First-principles data

Task: estimate the DFT (LDA) result for MoSnS2Se2 [P3m1].
Answer: density of states within about 0.4 eV of the Fermi level 0.219 states/eV per atom